DFT results

| formula | system | theory | remark | result |
|---|---|---|---|---|
| a-In–Ga–Zn–O with cation ratio In:Ga:Zn = 1:2:1 | O atom (bonded to 2 In and 1 Zn; 2.61 Å from the defect) at interstitial H (charge +1; as a hydroxyl; nearest metals Zn at 2.5 Å, Zn at 2.5 Å, Zn at 2.5 Å, Ga at 3.2 Å and Ga at 3.2 Å) | HSE06 on r2SCAN geometries | such values missed their lab check; a learned potential made the glass | ¹⁷O C_Q 5.95 MHz |
| amorphous oxide of In and Ga in the atomic ratio 1:2 | O atom (bonded to 1 In and 2 Ga at 1.83 to 2.19 Å), defect-free, quenched sample 2 | HSE06 on r2SCAN geometries | such values missed their lab check; a learned potential made the glass | ¹⁷O C_Q -5.06 MHz |
| amorphous InGaZnO4 of low density (4.75 g/cm³) | O atom (bonded to 1 In and 3 Zn; 3.95 Å from the defect) at interstitial H (charge -1; as a hydroxyl; nearest metals Zn at 2.4 Å, In at 2.6 Å, In at 2.6 Å, In at 2.9 Å and Zn at 3.2 Å) | HSE06 on r2SCAN geometries | such values missed their lab check; a learned potential made the glass; it may ionize in a larger cell; metals trap two of the electrons, and in HSE06 such forms are almost never as stable as charge +1 | ¹⁷O C_Q 3.99 MHz |
| In2O3 (amorphous) | O atom (bonded to 3 In at 2.10 to 2.14 Å), defect-free, quenched sample 2 | r2SCAN with semicore states | such values missed their lab check; a learned potential made the glass | ¹⁷O C_Q 4.97 MHz |
| a-In–Ga–Zn–O with cation ratio In:Ga:Zn = 1:3:2 | O atom (bonded to 2 Ga and 1 Zn; 3.59 Å from the defect) at an O vacancy (charge +2; the missing O was bonded to 1 In, 1 Ga and 1 Zn; nearest metals In at 2.2 Å, Ga at 2.5 Å, Zn at 2.7 Å, Zn at 3.0 Å and Ga at 3.8 Å) | LAK on r2SCAN geometries | such values missed their lab check; a learned potential made the glass; includes a lasting rearrangement of the glass | ¹⁷O C_Q 6.03 MHz |
| a-In–Ga–Zn–O with cation ratio In:Ga:Zn = 2:1:1 | O atom (bonded to 1 Ga and 2 Zn at 1.84 to 1.99 Å), defect-free, quenched sample 6 | r²SCAN | such values missed their lab check; a learned potential made the glass | ¹⁷O C_Q 3.98 MHz; asymmetry parameter of the nuclear quadrupole interaction 0.59 |
| a-In–Ga–Zn–O with cation ratio In:Ga:Zn = 1:4:1 | O atom (bonded to 1 In and 2 Ga at 1.81 to 2.15 Å), defect-free, quenched sample 1 | r²SCAN | such values missed their lab check; a learned potential made the glass | ¹⁷O C_Q 5.10 MHz; asymmetry parameter of the nuclear quadrupole interaction 0.42 |
| amorphous In-Ga-Zn oxide (In:Ga:Zn = 3:1:2) | O atom (bonded to 3 In; to 2 In and 1 Zn without the defect; 2.57 Å from the defect) at interstitial H (charge -1; as H on metal; nearest metals Zn at 1.6 Å, In at 2.1 Å, Zn at 2.6 Å, Zn at 2.7 Å and Zn at 3.1 Å) | LAK on r2SCAN geometries | such values missed their lab check; a learned potential made the glass; usually not the lowest form at this charge | ¹⁷O C_Q 4.64 MHz |
| a-In–Ga–Zn–O with cation ratio In:Ga:Zn = 1:1:2 | O atom (bonded to 4 Zn; 3.57 Å from the defect) at an O vacancy holding one H (charge -1; as H on metal; the missing O was bonded to 2 In and 2 Zn; nearest metals In at 1.7 Å, Zn at 1.9 Å, Zn at 2.0 Å, Zn at 2.6 Å and Zn at 3.3 Å) | HSE06 on r2SCAN geometries | such values missed their lab check; a learned potential made the glass; it may ionize in a larger cell; metals trap two of the electrons, and in HSE06 such forms are almost never as stable as charge +1; includes a lasting rearrangement of the glass | ¹⁷O C_Q 3.70 MHz |
| a-In–Ga–Zn–O with cation ratio In:Ga:Zn = 2:1:2 | O atom (bonded to 1 Ga and 3 Zn at 1.84 to 2.12 Å), defect-free, quenched sample 3 | r2SCAN with semicore states | such values missed their lab check; a learned potential made the glass | ¹⁷O C_Q -2.71 MHz |
| amorphous oxide of In and Zn in the atomic ratio 1:1 | O atom (of a hydroxyl; neighbours Zn at 1.96 Å (which has 4 O), Zn at 2.03 Å (5 O), Zn at 2.04 Å (4 O); H at 1.031 Å; 1.03 Å from the defect) at interstitial H (charge -1; as a hydroxyl; nearest metals Zn at 2.5 Å, Zn at 2.6 Å, Zn at 2.7 Å, In at 2.8 Å and Zn at 3.0 Å) | HSE06 on r2SCAN geometries | such values missed their lab check; a learned potential made the glass; it may ionize in a larger cell; metals trap two of the electrons, and in HSE06 such forms are almost never as stable as charge +1; includes a lasting rearrangement of the glass | ¹⁷O C_Q -2.93 MHz; asymmetry parameter of the nuclear quadrupole interaction 0.49 |
| amorphous oxide of In and Ga in the atomic ratio 2:1 | O atom (bonded to 4 In at 2.07 to 2.46 Å), defect-free, quenched sample 1 | r²SCAN | such values missed their lab check; a learned potential made the glass; the sign means little, as η is near 1 | ¹⁷O C_Q -2.74 MHz; asymmetry parameter of the nuclear quadrupole interaction 0.90 |